DFT results

Within rev-vdW-DF2//r²SCAN+rVV10, α-cristobalite SiO2(101) (4.9 single silanols per nm²) with adsorbed HO2 (0.61 intact molecules per nm²) (remark: the same calculation in r2SCAN+rVV10 missed its lab check) is found to have a binding energy to the surface (negative if bound) of -0.74 eV.
Within r²SCAN+rVV10//rev-vdW-DF2, H2 adsorbed on Ru(0001) precovered with 1.3 dmbd per nm² (1.59 nm² cell, dmbd: 2,3-dimethylbutadiene) (remark: the same calculation in rev-vdW-DF2 missed its lab check on clean surfaces) is found to have a ΔE_ads (negative for stable adsorption) of -0.63 eV.
Within r²SCAN+rVV10, atomic H adsorbed on β-Si3N4(0001) with 6.0 Cl and 6.0 NH per nm² (coverage of 0.67 nm⁻²) (remark: not checked against measurements) is found to have a binding energy to the surface (negative if bound) of -0.08 eV and an E(adsorbate/surface) − E(surface) − ½E(H2) of 2.25 eV.
SF6 on chlorinated monoclinic HfO2(-111) with 2.3 terminal and 6.9 bridging Cl per nm² (0.76 intact molecules per nm²) was studied in HSE06-D3//r²SCAN+rVV10 (remark: not checked against measurements), where its binding energy to the surface (negative if bound) equals -0.27 eV.
Mo/N-terminated β-Mo2N(001) with adsorbed MoO2Br was studied in r²SCAN+rVV10//rev-vdW-DF2 (remark: the same calculation in rev-vdW-DF2 missed its lab check), where its ΔE_ads (negative for stable adsorption) equals -5.84 eV and its ΔEf [Mo(s), HBr(g), H2O(g), H2(g) reference] equals -3.97 eV.
Within r²SCAN+rVV10, HexSH adsorbed on Si(100)-(2×1), with one Cl on each dimer atom (0.85 intact molecules per nm²) (remark: not checked against measurements) is found to have a binding energy to the surface (negative if bound) of -0.45 eV.
fluorinated α-Al2O3(0001) (15.3 bridging F/nm²) with adsorbed SiH2Cl2 (0.73 intact molecules per nm²) was studied in r²SCAN+rVV10 (remark: not checked against measurements), where its binding energy to the surface (negative if bound) equals -0.27 eV.
CH3CH(CH3)NH2(ads) on NiAl(110) with Al/Ni termination was studied in r²SCAN+rVV10//rev-vdW-DF2 (remark: the same calculation in rev-vdW-DF2 missed its lab check), where its ΔE_ads (negative for stable adsorption) equals -1.26 eV and its E_f [CH4(g)/NH3(g)/H2(g) reference] equals 1.09 eV.
Within rev-vdW-DF2, W(CO)6 precursor or reactant on an unpassivated cubic TaN (100) surface, distorted (0.65 intact molecules per nm²) (remark: the same calculation in r2SCAN+rVV10 missed its lab check; the thin slab distorts; the surface is metastable, as it has a lower form) is found to have a binding energy to the surface (negative if bound) of -2.88 eV.
Within RPA+rSE@PBEsol//r²SCAN+rVV10, AlMe2Cl adsorbed on fluorinated monoclinic ZrO2(-111), with 18.0 F per nm² (0.75 intact molecules per nm²) (remark: not checked against measurements; counts from the monomer, though the vapour can be largely dimers; the surface is metastable, as it has a lower form; at best metastable, as a reacted form is lower in r2SCAN+rVV10; a bond of the surface opens) is found to have a binding energy to the surface (negative if bound) of -1.39 eV.
Within r²SCAN+rVV10, Ge(NMe2)4 adsorbed on bare Cu(111) (1.14 intact molecules per nm²) (remark: this method missed its lab check) is found to have a binding energy to the surface (negative if bound) of -1.19 eV.
Within ωB97M-V//r²SCAN+rVV10, HNMe2 adsorbed on fluorinated bixbyite In2O3(111), with 3.4 bridging F per nm² (coverage 0.56 per nm², intact) (remark: not checked against measurements) is found to have a binding energy to the surface (negative if bound) of -1.60 eV.